First-principles data

r2SCAN gives a (10-11)-oriented Zr6O surface in P-31m, No. 162 an E_vac − EF of 3.27 eV. r2SCANh predicts that BiLa12Sb3O28 in C2/m, No. 12 has a formation energy from the elements of -3.12 eV/atom. BEEF-vdW, on RPBE's structures gives the (010) surface of Sc3Co2Si3 in Cmcm a BEEF-vdW oxygen adsorption energy E_ads of -1.98 eV, a BEEF-vdW nitrogen adsorption energy E_ads of -0.99 eV and a BEEF-vdW adsorption energy difference (N minus O) of 0.99 eV. r2SCAN+rVV10 gives NaLuTe2 in R-3m a calculated density of 6.25 g/cc, a decomposition energy (negative if stable) of -109 meV atom⁻¹ and a cohesive energy Ec of 4.16 eV/atom. a learned potential, harmonic, on a structure that the potential relaxed and DFT didn't predicts that tetraindium tritelluride in Pnnm, No. 58 has a frequency of the softest zone-centre optic mode with a machine-learning interatomic potential (negative when imaginary) of 25 1/cm, a ML-potential frequency of the top Gamma-point phonon excluding the LO shift of 210 1/cm, a MLIP-predicted frequency of the softest cell-doubling mode (negative for an unstable mode) of 17 1/cm, a largest imaginary phonon frequency from a machine-learning potential (given as negative, 0 if none) of 0 1/cm, a maximum phonon frequency (machine-learning potential) of 210 1/cm and a mean phonon frequency ⟨ω⟩ (MLIP) of 94 1/cm. In experiments on GaF3 (R-3c), the formation enthalpy is -1174.9 kJ/mol (298.15 K). r2SCAN+U gives gallium fluoride in R-3c, No. 167 a formation energy from the elements of -2.92 eV/atom. r2SCAN predicts that a (0001)-oriented Pt3Lu5 surface in P63/mcm, No. 193 has an E_surf of 1.05 J/m2. HSE06, as a correction to r2SCAN+rVV10 gives the (110) surface of BaZn2Si2O7 in Cmcm (remark: about 1.4 eV less on a face of like energy) an E_vac − E_VBM (HSE06) of 7.97 eV and an electron affinity χ of the lowest-energy surface calculated with HSE06 of 2.67 eV. band alignment (HSE06, as a correction to r2SCAN+rVV10) gives the (001) surface of MgZrN2 in I41/amd a lowest energy barrier for charge injection from rutile-phase TiO2 with the HSE06 hybrid functional of -3.55 eV, a VBO relative to rutile TiO2 (HSE06, positive for a VBM below that of the rutile) of -3.55 eV and a CBO with respect to rutile TiO2 (HSE06, lowest-energy surface) of 1.70 eV. r2SCAN gives Co3Al in Fm-3m a net magnetic moment μ of 1.22 μ_B/atom. r2SCAN with independent particles and HSE06's gap, where absorption reaches 1 per μm gives Y2CS in R-3m, No. 166 (gap: HSE06, wavelength: 589, thickness: 500) (remark: by direct transitions alone, 0.31 eV above the indirect gap) an optical absorption edge taken at α = 1 μm⁻¹ of 0.74 eV. r2SCAN predicts that AgTa3O8 in Ibam has a static dielectric constant ε0 of 50.0. r2SCAN predicts that a (3 1 0)-oriented inverse perovskite SnPr3N surface has an E_surf of 1.05 J/m2. r2SCAN gives GaPd2La2 in Immm, No. 71 a calculated density of 8.11 g/cc, a decomposition energy (negative if stable) of 25 meV atom⁻¹, a cohesive energy Ec of 4.63 eV/atom and a DOS(EF) of 0.67 per eV per atom. r2SCAN predicts that ReScSi in Pnma, No. 62 has a formation energy from the elements of -0.69 eV/atom. r2SCAN+rVV10, against HSE06's band edges predicts that interstitial Mg in BaBi2O4 in C2/m has a donor ionisation energy (EC − ED) of 0.27 eV and a depth of the deepest CTL from the closest band edge of 0.27 eV. r2SCAN+rVV10 predicts that Hg2CdO6Se in P-1, No. 2 has a net magnetic moment μ of 0.00 μ_B/atom. r2SCAN+rVV10 gives AuCsSiS3 in C2/m, No. 12 a shear modulus G of 8 GPa and an elastic modulus (E) of 20 GPa. r2SCAN+rVV10 predicts that Pt2CuSe4 in P2/m, No. 10 has a net magnetic moment μ of 0.00 μ_B/atom. the study of adsorption in HSE06+D4 (starting from r2SCAN's structures) gives the (110) surface of Pd2Cu3 in P4/mmm an adsorption energy of hydrogen from HSE06 with the D4 dispersion correction of -0.68 eV, an adsorption energy E_ads of CO calculated using HSE06 with the D4 dispersion correction of -1.86 eV and a ΔΔE_ads(H − CO) with the D4-corrected HSE06 hybrid functional of 1.18 eV. r2SCAN+rVV10 gives Bi2RbBr7 in P-1, No. 2 an average volume per atom of 35.0 Å^3/atom. r2SCAN predicts that cadmium orthosilicate in Pnma, No. 62 has a net magnetic moment μ of 0.00 μ_B/atom. r2SCAN, from the Fermi surface gives CeNiPb in Pnma a direction-averaged plasma frequency of 1.85 eV. r2SCAN predicts that the (10-11) surface of BaMg2Bi2 in P-3m1 (remark: on (10−11), next to Bi and Mg) has an E_ads(dissociated H2, adjacent fragments, r2SCAN) of 1.35 eV.